First-principles data

C3 La2 Ni5 in P4/mbm, r2SCAN-relaxed structure
functional: r2SCAN + SOC + Boltzmann transport with a constant mean free path
remark: the same calculation in r2SCAN missed its lab check
ordinary R$_{H}$ at 295 K (H ∥ a, low-field limit, negative if electron-like): 32.2 ×10⁻¹⁰ m³/C
ordinary Hall resistivity per unit field ρ$_{H}$/B at 295 K for weak B along c (negative for electron-like conduction): 54.8 ×10⁻¹⁰ m³/C
295 K ordinary Hall coeff. (low field, avg. over directions, − for electrons, + for holes): 39.7 ×10⁻¹⁰ m³/C

calcium fluoride in Fm-3m, γ-line for a rigid shift of 1/2[1-10] on the (110) plane, interplanar spacing 1.92 Å at the slip plane
functional: HSE06 on r2SCAN geometries
remark: not checked against measurements
unstable stacking fault energy γ$_{usf}$ with in-plane relaxation also allowed: 1273 mJ/m²

the Σ17 (530)[001] symmetric tilt grain boundary in bcc Fe
functional: r²SCAN
remark: r2SCAN probably overstates its magnetism
minimum Fe-Fe separation: 2.37 Å

β-phase Si$_{3}$N$_{4}$ (0001) surface with areal densities of 6.0 NH$_{2}$/nm² and 6.0 NH/nm², band of the antisymmetric deformation of CH3 bonded to C (mixed with the umbrella of CH3 bonded to O; antisymmetric deformation of CH3 bonded to O; 5 modes per cell) at the reacting site after the step N-H* + Hf(MeCp)2Me(OMe) → N-Hf(MeCp)2(OMe)* + CH4, simulation cell of 1.5 nm²
functional: r2SCAN+rVV10
remark: such values missed their lab check in r2SCAN+rVV10; the product may have lower forms
position of the band's lowest-lying mode in the harmonic approximation: 1462 1/cm
ν̃_harm of the band's highest-wavenumber component: 1495 1/cm
ν̃_harm (E ⊥ surface): 1489 1/cm
harmonic vibrational wavenumber for polarisation in the surface plane: 1471 1/cm

Re adatom on suspended graphene with a V$_{4}$ vacancy (a C atom plus its three nearest neighbours), at the relaxed adatom position
functional: r2SCAN+rVV10
q$_{Bader}$(Re): 1.27 e
shortest Re–C distance d$_{min}$: 2.05 Å

amorphous In-Ga-Zn oxide (In:Ga:Zn = 3:1:2), O atom (bonded to 3 In; 3.44 Å from the defect) at an O vacancy holding two H (charge +2; as one H on metal and a hydroxyl; the missing O was bonded to 2 In and 1 Ga; nearest metals In at 2.1 Å, In at 2.4 Å, Ga at 2.4 Å, Ga at 3.2 Å and Zn at 3.5 Å)
functional: r²SCAN
remark: such values missed their lab check; a learned potential made the glass
oxygen-17 quadrupolar coupling C_Q: 4.84 MHz
asymmetry parameter of the nuclear quadrupole interaction: 0.27

gaseous YCl3(NHMe2)⁻, doublet, anion of: trichloro(dimethylamine)yttrium
functional: ωB97X-D3(BJ)
zero point energy (ZPE): 2.672 eV

tetragonal SrTiO$_{3}$(001) (clean, SrO-terminated), etch step *Sr + *OH + HCl(g) → *Sr-Cl + H2O(g) (HCl turning OH into H2O, with its Cl going to Sr; once the site has reacted with 1 HCl), cell area 1.21 nm²
functional: ωB97M-V//r2SCAN+rVV10
remark: not checked against measurements
E$_{ads}$ of the reactant prior to reaction (more negative = stronger binding): -0.56 eV
overall reaction energy, separated reactants to separated products: -0.96 eV
reaction energy from the separated reactants to the adsorbed products, before desorption: -1.99 eV
product desorption energy: 1.03 eV

displacement of 2 H$_{2}$O from aqueous [Bi(H$_{2}$O)$_{8}$]³⁺ by one C$_{2}$H$_{6}$O$_{7}$P$_{2}$²⁻ ion to form [Bi(C$_{2}$H$_{6}$O$_{7}$P$_{2}$)(H$_{2}$O)$_{6}$]⁺, ligand, in any protonation state: 1-hydroxyethane-1,1-diphosphonate
functional: ωB97M-V/SMD//B3LYP-D4 with no outer waters
remark: this method missed its lab check; the method's mean absolute error on like measurements is 8.1 log units
log10 of the association constant at 25 °C: 19.0
Δ$_{r}$G° at 25 °C: -108.5 kJ/mol

clean Ru(0001) vs. amorphous SiO$_{2}$ with 4.1 OH/nm², initial uptake of MoO2Br2 with no inhibitor, precursor partial pressure 10 Pa
functional: transition-state theory on r2SCAN+rVV10 (no better than guessing on published processes)
remark: this method missed its lab check on sticking probabilities; first steps on ideal surfaces, not a film's selectivity; one patch of a glass that a learned potential made; the limits are for a further step that takes 1 s or no time; the slab has a lower form; this approach missed its lab check on selectivity; uptake on Ru(0001) may be too high
lower limit of log10 of the uptake-rate ratio Ru(0001)/SiO$_{2}$ at 250 °C: 2.2
lower limit of log10 of the uptake-rate ratio Ru(0001)/SiO$_{2}$ at 400 °C: 2.8
lower limit of log10 of the uptake-rate ratio Ru(0001)/SiO$_{2}$ at 550 °C: 3.2
upper end of the range of log10(rate on Ru(0001) / rate on SiO$_{2}$) for uptake at 250 °C: 4.6
upper end of the range of log10(rate on Ru(0001) / rate on SiO$_{2}$) for uptake at 400 °C: 4.7
upper end of the range of log10(rate on Ru(0001) / rate on SiO$_{2}$) for uptake at 550 °C: 4.7

inward diffusion of O at the Al-terminated Al3Ta(110) surface, 1.4 O atoms/nm², from its most stable site on the surface to that up to 2.15 Å deep
functional: rev-vdW-DF2 + harmonic transition-state theory
remark: not checked against measurements
log₁₀ k (T = 200 °C, k in s⁻¹): -13.7
log₁₀ k (T = 300 °C, k in s⁻¹): -9.1
log₁₀ k (T = 400 °C, k in s⁻¹): -5.8

O-deficient, Dy-doped monoclinic HfO$_{2}$ (P21/c), 6.25% of cation sites holding Dy and 1.56% of O sites empty for charge neutrality, zero pressure, one Hf$_{30}$Dy$_{2}$O$_{63}$ SQS
functional: r²SCAN
remark: not checked against measurements
⟨ε$_{∞}$⟩: 4.48

SiO$_{2}$/Si$_{3}$N$_{4}$ stack, N vacancy (charge -3; 5.8 Å into the amorphous Si3N4 from the interface; nearest its centre are Si at 1.7 Å, Si at 1.9 Å and N at 2.5 Å) in a stack
functional: PBEsol on HSE06 geometries
remark: atoms' shifts narrowly missed their lab check; one small model of the interface; atoms move off their sites
defect-induced chemical shift of the nitrogen 1s binding energy (initial state, one atom, higher-valued of 2 environments at 3.4 Å from the defect centre): -0.86 eV
defect-induced initial-state Si 2p core-level shift for one atom 3.5 Å from the defect center: -0.80 eV
defect-induced initial-state N 1s core-level shift for one atom 3.5 Å from the defect center: -1.75 eV
defect-induced initial-state Si 2p binding-energy shift for one atom 3.7 Å from the defect center (lower-valued of 2 site types at that distance): -3.04 eV
defect-induced chemical shift of the silicon 2p binding energy (initial state, one atom, higher-valued of 2 environments at 3.7 Å from the defect centre): -1.22 eV

Si dangling bond back-bonded to three O atoms near the interface of SiO$_{2}$ on Si$_{0.75}$Ge$_{0.25}$(001) strained to Si, 3.6 Å into the amorphous SiO2 from interface 2, total charge 0, reaction: Si• + HCl → Si-Cl + H
functional: r²SCAN
remark: one path at one site in one model; the released atom ends up bonded, not free; an end point may not be fully relaxed; the path dips below its start; not checked against measurements
reaction energy ΔE$_{r}$ (E$_{FS}$ − E$_{IS}$): -1.35 eV

gas-phase reaction SiCl3N(C(CH3)(NCH(CH3)2))(CH(CH3)2) → SiCl3N(C(CH3)(NCH(CH3)2))(CHCH3) + CH3
functional: r2SCAN-D4//PBE0-D3(BJ)
remark: not checked against measurements
molar enthalpy of reaction at 298 K: 276.8 kJ/mol

SiH$_{3}$OC(CH$_{3}$)(CHC(CH$_{3}$)(O))* → acac* + SiH$_{3}$* on Cu(111), acac: acetylacetonate
functional: optB88-vdW//rev-vdW-DF2
remark: not checked against measurements; a lower, chelated state may have been missed
reaction energy at infinite separation of the adsorbed species: 0.00 eV